Cl–Si(O)–CH2–Si–F dimers at +1.2% strain was studied in DFT-PBE, where its strain and steric energy penalty equals 1.03 eV per dimer and its electron removal energy equals 5.18 eV.
Within DFT-r2SCAN, Na2O3S2 (Cmc21, no. 36) is found to have a theoretical density of 2.42 g/cm^3, an E_hull (compound itself excluded from the hull) of 110 meV/atom and an energy of cohesion of 3.89 eV per atom. Measurements on Na2O3S2 (P21/c) find a density of 2.345 g/cm³.
BeCl4Li2 (Fd-3m, no. 227) was studied in DFT-r2SCAN, where its energy gain upon hole self-trapping equals 0.94 eV and its single-particle level of the hole polaron measured from the VBM equals 2.74 eV.
Within DFT-r2SCAN, Na3MoO4Cl (P4/nmm) is found to have a theoretical density of 2.98 g/cm^3, an E_hull (compound itself excluded from the hull) of 1 meV/atom and an energy of cohesion of 4.60 eV per atom.
Within DFT-r2SCAN, PrNi2Bi2 (P4/nmm) is found to have an enthalpy of formation of -0.37 eV per atom.
Within DFT-r2SCAN, Ag3CsS2 (C2/m, no. 12) is found to have a theoretical density of 5.89 g/cm^3, an E_hull (compound itself excluded from the hull) of 21 meV/atom and an energy of cohesion of 3.04 eV per atom.
Within DFT-HSE06, F6Na2Pb (P-31m, no. 162) is found to have a computed minimum direct band gap of 5.51 eV.
A (001)-oriented surface of NOTa (Pnma, no. 62) was studied in DFT-r2SCAN, where its valence band maximum below the vacuum level equals 6.74 eV.
Within DFT-r2SCAN, rock-salt CaTe (Fm-3m) is found to have an electronic part of the relative permittivity at the r²SCAN level of 5.92.
N2NbY (R-3m, no. 166) was studied in DFT-r2SCAN, where its atomic volume equals 12.3 A^3/atom.
ilmenite-type KO3Sb was studied in DFT-HSE06, where its computed minimum direct band gap equals 4.56 eV.
A (010)-oriented surface of MgMo3S4 (P-1, no. 2) was studied in r²SCAN+rVV10, where its surface energy equals 0.55 J m-2.
Within DFT-HSE06, Al2MgSe4 (I-4, no. 82) is found to have a computed band gap E_g of 3.78 eV.
Within DFT-PBEsol, the 1:1:1 Cl/F/H-terminated diamond (111) surface (ε = +3%) is found to have a grafting energy E_graft of 0.796 eV per site.
Ir5Sb2Si (I4/mcm, no. 140) was studied in DFT-r2SCAN, where its theoretical density equals 15.68 g/cm^3, its energy of cohesion equals 5.54 eV per atom and its N(E_F) equals 0.74 per eV per atom.
Within r²SCAN+rVV10, SSe2Zr (P21/m, no. 11) is found to have an enthalpy of formation of -1.33 eV per atom.
A (013)-oriented surface of S2Ti (Immm, no. 71) was studied in DFT-PBE, where its vacuum work function equals 5.38 eV.
Within DFT-PBEsol, hexagonal delafossite CuO2Sc is found to have a total magnetic moment per atom of 0.00 μB per atom.
A (0001)-oriented surface of B3Cd2Ir4 (P-3m1, no. 164) was studied in r²SCAN+rVV10, where its surface energy equals 1.05 J m-2.
O7S2Sn (P3, no. 143) was studied in DFT-r2SCAN, where its enthalpy of formation equals -1.41 eV per atom.
Within optB86b-vdW, AcCBr (C2/m) is found to have a theoretical density of 6.47 g/cm^3 and a N(E_F) of 0.35 per eV per atom.
A (100)-oriented surface of Ba2HP2Pd2 (P21, no. 4) was studied in DFT-r2SCAN, where its vacuum work function equals 1.46 eV.
Within optB86b-vdW, PtTe (R-3m, no. 166) is found to have a total magnetic moment per atom of 0.00 μB per atom.
The (10-11) surface of BeAl2O4 (P-3m1) was studied in DFT-r2SCAN (remark: may be polar), where its surface energy equals 1.98 J m-2.